Computed values

ε-SnAg<sub>3</sub> [Pmmn] (-0.75% [010] uniaxial strain) was studied in HISS, where its E<sub>strained</sub> − E<sub>unstrained</sub> equals 0.293 meV per atom and its σ (uniaxial, tension positive) equals -0.687 GPa.
Within MACE-MPA-0 (machine-learned potential), Cd<sub>2</sub>GeSe<sub>4</sub> [I-42m] (biaxial ε<sub>∥</sub> = +1.6%, (001) plane) is found to have an E<sub>strained</sub> − E<sub>unstrained</sub> of 1.021 meV per atom and an average in-plane normal stress (+ tensile, − compressive) of 0.334 GPa.